First-principles data

## a single Bi adatom on bare α-Al2O3(0001)
r²SCAN+rVV10 results
shortest distance to an O atom at the transition state of the lowest-barrier hop: 2.60 Å
Δz from the clean surface's topmost atom, at the saddle point of the hop with the lowest activation energy: 2.15 Å
q$_{Bader}$ at the saddle point of the easiest hop: 0.03 e
absolute Hirshfeld spin moment of the adatom at the saddle point of the easiest hop: 0.84 μB